We ran r²SCAN on a (11-20) slab of benitoite-type barium zirconium silicate and found that its surface energy is 1.4 J/m². We ran r²SCAN+rVV10 on thortveitite-type calcium pyroarsenate and found that its E_f is -2.3 eV/atom.